Q: What does r²SCAN+D3(BJ) give for NbSn2PtTe2Se6 (P-1, triclinic) (remark: doubtful: the cell and its end members may not have kept one structure)?
A: The energy of mixing from NbSn2PtTe8 and NbSn2PtSe8 in the P2/m structure is 5.679 meV/atom.